{"formula": "isolated neutral V–Nb atom pair", "case": "lowest electronic state found, relative to the separate atoms", "xc": "scalar-relativistic ωB97M-V", "remark": "not checked against measurements", "two-body interaction energy at 0.6 Å separation [eV]": 898.0, "two-body interaction energy at 0.7 Å separation [eV]": 523.3, "two-body interaction energy at 0.8 Å separation [eV]": 297.6, "two-body interaction energy at 0.9 Å separation [eV]": 170.7, "two-body interaction energy at 1 Å separation [eV]": 99.34, "two-body interaction energy at 1.1 Å separation [eV]": 57.84}